compound	case	theory	remark	infrared intensity (per cell, field normal to the surface) [km/mol]
amorphous SiO2 surface model (OH coverage = 4.1 nm⁻²)	band of the bend of OH bonded to Si (mixed with the motion of the slab's own bonds; the higher in wavenumber of 2 such; one mode per cell) at the reacting site before the step O-H* + SiH2I2 → O-SiH2I* + HI, 1.5 nm² cell	rev-vdW-DF2	not checked against measurements; one small patch, and a learned potential made the glass; less sure, as it couples to atoms that were held	87
Si(100)-(2×1), with one OH and one H on each dimer, and every OH on the same side of the row	band of the bend of OH bonded to Si (mixed with the Si-O stretch of OH bonded to Si; 3 modes per cell) at the reacting site before the step O-H* + HfCl4 → O-HfCl3* + HCl, 1.2 nm² cell	rev-vdW-DF2	not checked against measurements	58
aminated monoclinic HfO2(001) with 3.8 bridging NH2 and 3.8 bridging OH per square nanometre	band of the bend of OH bonded to two Hf (the lower in wavenumber of 2 such; 3 modes per cell) at the reacting site before the step N-H* + HfCl4 → N-HfCl3* + HCl, 1.1 nm² cell	rev-vdW-DF2	not checked against measurements	42
bare Mo(110)	band of the C-C stretch of CH bonded to two C and Ru (the lower in wavenumber of 2 such; one mode per cell) at the reacting site after the step RuCp2 → Ru(C5H5)* + C5H5*, 1.1 nm² cell	r2SCAN+rVV10	not checked against measurements; the product may have lower forms	2.3